Calculated properties

Q: What does r²SCAN+rVV10 give for one H2S molecule on free-standing pristine hexagonal bilayer SiO2 (at the transition state for passing through)?
A: The minimum molecule–sheet distance d(S_mol–O_sheet) is 2.65 Å, the longest S-H bond length in the molecule is 1.339 Å, the pore expansion (mean in-plane displacement of the nearest atoms away from the guest) is 0.10 Å, the maximum displacement d$_{max}$ of any atom in the sheet is 0.27 Å, the energy cost of deforming the sheet is 0.57 eV and the net spin moment is 0.00 μ_B.